Calculated properties

DFT (r2SCAN) predicts that Ca3Ge4Y3 (space group Amm2, #38) has a unscreened plasma energy of free electrons of 1.65 eV, a least unscreened plasma energy over polarisations of 1.27 eV, a lowest plasmon of 13.89 eV, a sunlight absorbed by an opaque piece of 55 %, a daylight through a 10 nm film of 29 % and a width of hyperbolic range of 0.00 eV.

DFT (r2SCAN) predicts that Al6AuLa (space group P4/mmm, #123) has a field gradient Vzz (La) of 7.26 ×10²¹ V/m², a field gradient's asymmetry (La) of 0.00, a quadrupole coupling size (La) of 36.1 MHz and a highest NQR line (La) of 7.74 MHz.

DFT (r2SCAN) gives KFeInH6 (space group P312) a r2SCAN gap without the coupling of 1.68 eV.

r2SCAN+rVV10 predicts that Rb5O2Br (space group Cmcm) has an energy above hull of 55 meV/atom, a cohesive energy of 2.71 eV/atom and a density of 3.60 g/cm³.

DFT (r2SCAN) gives WO3 (space group Pm) an electrons per atom (filled shells, W 5d) of 3.0, a band centre from the valence band top (filled shells, W 5d) of -4.00 eV, an electrons per atom (filled shells, O 2p) of 4.8 and a band centre from the valence band top (filled shells, O 2p) of -2.37 eV.

DFT (r2SCAN) predicts that Ag8BaZn4 (space group I4/mmm, #139) has a permittivity at 633 nm (ε1) of -18 and a permittivity at 633 nm (ε2) of 12.

DFT (r2SCAN) predicts that FeRh5Pt6 (space group Immm) has a net magnetic moment of 0.0 μB/atom.

DFT (r2SCAN) gives Sr2MgGa (space group Fm-3m) a formation energy of -0.2 eV/atom.

DFT (r2SCAN) gives Fe2PdPt (space group Cmmm, #65) a states at the Fermi level of 0.59 per eV per atom.

r2SCAN + SOC predicts that BaPbOsO6 (space group P312) has a valence spin splitting of 53 meV and a conduction spin splitting of 200 meV.

DFT (r2SCAN) gives AgGa2La8 (space group C2/m, #12) a colour CIELAB (L*) of 84, a colour CIELAB (a*) of 0.00, a colour CIELAB (b*) of 1 and a colour CIELAB (C*) of 1.

DFT (r2SCAN) predicts that EuPPd (space group P6_3/mmc, #194) has a resistivity times mean free path along worst axis of 37.2 ×10⁻¹⁶ Ω m² and a spin polarisation of current of -38 %.

DFT (r2SCAN) predicts that TbNi12B6 (space group R-3m) has a mean Bader charge (Tb) of 1.78 e, a mean Bader charge (Ni) of -0.01 e and a mean Bader charge (B) of -0.28 e.

DFT (r2SCAN) gives CaMgO6Ti2 (space group C2/c, #15) an elastic constant (C11) of 161 GPa, an elastic constant (C12) of 64.1 GPa, an elastic constant (C13) of 68.1 GPa, an elastic constant (C22) of 123 GPa, an elastic constant (C23) of 49.2 GPa and an elastic constant (C33) of 160 GPa.

r2SCAN shifted to the HSE06 gap gives SrEu(CN2)Cl2 (space group Cm) a refractive index at 589 nm (at 25° from c) of 1.74, a refractive index at 589 nm (along b) of 1.76 and a refractive index at 589 nm (at 17° from a) of 1.98.

DFT (r2SCAN) gives Al5Ni2Zr (space group I4/mmm, #139) a volume of 14 Å³/atom.